Computed values

| Crystal | Space group | Theory | Result |
|---|---|---|---|
| Te1 Zr3 | P4/mmm | DFT (r2SCAN) | mean Bader charge on zirconium atoms 0.44 e; mean Bader charge on tellurium atoms -1.33 e |
| Hf1 N1 Ta1 | P3m1 | DFT (r2SCAN) | density of states at the Fermi level with spin-orbit coupling 0.18 per eV per atom; cohesive energy including spin-orbit coupling 7.32 eV atom⁻¹ |
| CaY2HfO6 | R3 | DFT (r2SCAN) | calculated energy gap 5.2 eV |
| As1 Cr1 O6 V1 | P42nm | r²SCAN+U | electron mass m* in the basal (ab) plane 2.6 m_e |